First-principles data

The band of the rock of NH2 bonded to Si (mixed with the Si-N stretch of NH2 bonded to Si; motion of the slab's own bonds; the lower in wavenumber of 2 such; one mode per cell) at the reacting site after the step N-H* + HfBr4 → N-HfBr3* + HBr on (0001) face of beta-Si3N4 carrying 6.0 NH2 sites and 6.0 NH sites per nm² (cell area 1.5 nm²) was studied in rev-vdW-DF2 (remark: such values missed their lab check in r2SCAN+rVV10; the product may have lower forms; less sure, as it couples to atoms that were held), where its harmonic vibrational frequency equals 804 cm^-1. Within RPBE//rev-vdW-DF2, atomic Cl on Ni–Si-terminated NiSi(111) in the presence of 1.7 adsorbed CH2CHCH2 per nm² (surface cell area 1.16 nm²) (remark: the same calculation in rev-vdW-DF2 missed its lab check on clean surfaces) is found to have an E_ads (negative if bound) of -3.50 eV and an E_ads − E_ads(clean surface), positive if weaker of -0.05 eV. Within ωB97M-V/C-PCM//B3LYP-D4 with no outer waters and a literature proton hydration energy, the aqueous equilibrium [Au(C2H9N2)(OH)]⁺ ⇌ [Au(C2H8N2)(OH)] + H⁺ (ligand, in any protonation state: ethylenediamine) (remark: the same calculation in ωB97M-V/SMD missed its lab check) is found to have an acid dissociation constant (pKa) at 25 °C of 3.4. Within DD-PBE0 on HSE06 geometries, a Sc substitutional on Si (Sc_Si) in 4H-silicon carbide (4H polytype, charge 0, spin 1/2, on the quasi-cubic site of Si, about Cs symmetry, nucleus: Si with 4 C at 1.86 to 1.89 Å, 4.5 Å from the atom with the most spin, mean of 2 alike) is found to have a site spin magnetisation (Voronoi-cell integration) of 0.009 electrons. Within DD-r2SCAN, a Te–Zn defect pair (Te_Si–Zn_Si) in silicon-I (minimum-energy configuration at every charge state) is found to have a (+1/0) level relative to the valence band maximum of 0.02 eV, a pressure coefficient of ε(+1/0) − EV of -6 meV/GPa and a rate of change with pressure of EC − ET for the (+1/0) level of -11 meV/GPa. Within ωB97M(2) with measured sublimation enthalpies, the reaction W(CH3)6(g) + 6 O2(g) → W(s) + 6 CO2(g) + 9 H2(g) (remark: the same calculation in ωB97M-V missed its lab check) is found to have an enthalpy change of the reaction at 298 K of -26.26 eV. A Fe substitutional on B (Fe_B) in cubic boron nitride (charge -1, spin 2, about D2d symmetry, nucleus: B with 4 N at 1.56 to 1.57 Å, 3.61 Å from the atom with the most spin, mean of 6 alike) was studied in DFT-HSE06 (remark: in a test radical the isotropic part was over 25% off the all-electron value), where its smallest-magnitude ¹¹B A-tensor principal component equals -0.59 MHz, its intermediate-magnitude principal value of the ¹¹B hyperfine tensor equals -0.60 MHz, its ¹¹B hyperfine tensor eigenvalue of largest magnitude equals 1.01 MHz and its core contribution to A_iso(¹¹B) equals 0.00 MHz. A Fe–P defect pair (Fe_Ga–P_N) in hexagonal gallium nitride (charge 0, spin 5/2, about C3v symmetry, nucleus: Ga with 4 N at 1.93 to 1.96 Å, 2.94 Å from the atom with the most spin, mean of 3 alike) was studied in PBEsol on HSE06 geometries, where its CQ(⁶⁹Ga) equals -6.35 MHz and its site spin magnetisation (Voronoi-cell integration) equals 0.012 electrons. a single Rh adatom on monolayer 1T-HfS2 was studied in DFT-PBEsol (remark: the same calculation in r2SCAN+rVV10 missed its lab check on barriers), where its hopping diffusion barrier E_hop along the lowest-barrier direction equals 0.945 eV. Within LAK on r2SCAN geometries, an H atom (neighbours Zn at 1.65 Å (which has 3 O), In at 1.90 Å (5 O); nearest O at 2.66 and 2.86 Å) at an O vacancy holding two H (charge 0; as two H on metals; the missing O was bonded to 2 In and 1 Zn; nearest metals Zn at 2.0 Å, In at 2.2 Å, In at 2.5 Å, Zn at 2.7 Å and In at 3.5 Å) in amorphous In-Zn oxide (In:Zn = 5:1) (remark: such values missed their lab check, which had only other elements; a learned potential made the glass; includes a lasting rearrangement of the glass) is found to have a ²H QCC (C_Q) of 0.060 MHz and a quadrupolar asymmetry parameter ηQ of 0.49. gas-phase abstraction from SiHCl3 by atomic fluorine to form SiCl3 and HF was studied in ωB97X-D3(BJ), where its new F–H bond length in the second product equals 0.93 angstrom, its Mayer bond order between the newly bonded F and H atoms in the second product equals 0.97 and its Hirshfeld charge of the fluorine atom in the second product equals -0.22 e. Hf(HCl)(NH)Cl3 adsorbed on Hf/N-terminated HfN(100) was studied in rev-vdW-DF2 (remark: this method missed its lab check; some starts fell apart, so it may be short-lived), where its energy of formation from Hf(s), HCl(g), NH3(g) and H2(g) equals -9.45 eV. Within HSE06 + transition-state theory with a kT/h prefactor, a Ge dangling bond (backed by two Ge and one Si) near the interface of SiO2 on relaxed Si0.25Ge0.75(001) (0.5 Å into the Si0.25Ge0.75 from interface 2, total charge 0, reaction: Ge-H + H2O → Ge-OH + H2) (remark: one path at one site in one model; not checked against measurements) is found to have a log₁₀ of the forward reaction rate (s⁻¹) including zero-point energy at 125 °C of -10.1 and a log₁₀ of the forward reaction rate (s⁻¹) including zero-point energy at 400 °C of -0.5. Within DFT-PBEsol, the band of the symmetric Ru-O stretch of O bonded to In and three Ru (mixed with the O-In stretch of In bonded to two C and O; one mode per cell) at the reacting site after the step InMe3 → InMe2* + Me* on Ru(0001) with 0.25 ML of O in hcp hollows, (2×2) (cell area 1.0 nm²) (remark: another conformer than in r2SCAN+rVV10; the product may have lower forms) is found to have a mean internuclear distance r of the bonds taking part in the stretch of 2.069 angstrom. a free-standing (101) film of 6 cation layers cut from tetragonal (P42/nmc) HfO2 (indexed on a 3.6 × 3.6 × 5.2 Å cell, with 2 H2O taken up on each face, doped with 1 Ti for Hf per 45 Å² cell, dopants in the second cation layer at the face with the lower vacuum level before doping) was studied in r2SCAN+rVV10 (remark: not checked against measurements; the doped film is only metastable; sensitive to the arrangement of H), where its change with doping in E_vac(high) − E_vac(low), with high and low denoting the faces as ranked before doping equals 0.48 eV. charge-compensated Er-doped tetragonal HfO2 (P42/nmc) with Er on 6.25% of cation sites and vacancies on 1.56% of O sites (on a (111) polar-phase template at +2% epitaxial strain, in its own energetically favored orientation, one Hf30Er2O63 quasirandom configuration) was studied in DFT (LDA) (remark: the same calculation in r2SCAN+rVV10 missed its lab check; the tetragonal cell is distorted, and is tetragonal only on average), where its energy relative to the polar orthorhombic Pca2_1 film equals 5.8 meV per formula unit.